Computed values

crystal & symmetry & system & functional & remark & result \\
\hline
TiPdSi2 & Pmc21, No. 26 & -1% equibiaxial strain in (010) & PET-MAD-S 1.6 (machine-learned potential) & - & energy difference ΔE with respect to the unstrained lattice 1.164 meV per atom; ⟨σ∥⟩ (tension positive) -1.359 GPa \\
K4ZnP2 & R-3m, No. 166 & at the lattice parameters of K4CdP2 & PBEsol & - & average nearest-neighbor distance 2.872 angstrom; avg. NN distance at the Zn site (2 neighbors) 2.215 angstrom \\
K2ReF4Cl2 & P4/mmm & at 3 GPa & vdW-DF-cx & - & magnetic moment 0.3 μB per atom \\
CoPtCu2 & P4mm & - & vdW-DF-C09 & - & magnetic moment 0.5 μB per atom \\
TaP & I41md, No. 109 & uniaxial strain ε = -1.5% along [100] & PBEsol & - & lowest zone-center optical phonon frequency (negative if imaginary) 142.9 cm⁻¹ \\
FePtPdNi & Pmmm, No. 47 & +2% equibiaxial strain in (001) & PBE & - & magnetic moment 1.2 μB per atom \\
WMoS4 & - & sheet, -1% biaxial strain in its plane & GFN1-xTB (tight binding) & without LO-TO splitting & ω_max(Γ) 439 cm⁻¹ \\
Zn4SSe3 & Pmm2 & - & LDA & doubtful: the average over energy may be far from the value at the Fermi level itself, and can even change the other way & electronic density of states near the Fermi level (within about 0.2 eV) 0.187 states/eV per atom \\
ordered YGa0.5Al0.5N2 & P3m1, No. 156 & - & PBE & doubtful: it includes the strain energy of another functional's geometry & formation energy per atom -1.1 eV atom⁻¹ \\
MnGaSe2I & P2/m, No. 10 & - & r2SCAN & - & formation energy per atom -0.5 eV atom⁻¹ \\
AlNbAs2Br2 & - & two-dimensional (2D) nanosheet, ε_biax = -0.8% in plane & HSE06@PBE & doubtful & CBM depth below vacuum 4.4 eV \\
Fe2PtNi & Pmmm, No. 47 & - & PBE & - & formation energy per atom -0.1 eV atom⁻¹ \\